r2SCAN meta-GGA predicts that TiNb2Mo5 (I4/mmm, no. 139) has an average DOS within approximately ±0.4 eV of the Fermi level of 0.776 states/eV per atom.

r2SCAN meta-GGA gives a neutral Si vacancy (site 3 of 8) in Zr2Ti5NiSi8 (Pm) (32-atom cell) an average DOS within approximately ±0.4 eV of the Fermi level of 0.554 states/eV per atom.

HSE06 hybrid DFT gives a neutral Bi-on-Zr antisite in ZrBi (P213) (32-atom cell) an average DOS within approximately ±0.4 eV of the Fermi level of 0.399 states/eV per atom.

AM05 predicts that a neutral Co vacancy in Co3Sn7 (Im-3m, no. 229) (cell size N_atoms = 40) has an average DOS within approximately ±0.4 eV of the Fermi level of 0.522 states/eV per atom.

r2SCAN meta-GGA predicts that a neutral Si interstitial in La8SiBi5 (I-4) (28-atom cell) has an average DOS within approximately ±0.4 eV of the Fermi level of 0.754 states/eV per atom.

r2SCAN+D3(BJ) predicts that a Bi dopant on a S site (site 2 of 6) in NbWS3Se (P3m1, no. 156) (1 in every 24 substituted) (remark: doubtful: the cell may not be fully relaxed) has an average DOS within approximately ±0.4 eV of the Fermi level of 0.439 states/eV per atom.

WC gives a Ta dopant on a Ba site in Ba2Nb5O9 (P4/mmm, no. 123) (1 in every 4 substituted) an average DOS within approximately ±0.4 eV of the Fermi level of 0.225 states/eV per atom.

rVV10 gives a neutral Ti vacancy (site 2 of 2) in ZrTi4Se10 (P-3m1, no. 164) (cell size N_atoms = 45) an average DOS within approximately ±0.4 eV of the Fermi level of 0.461 states/eV per atom.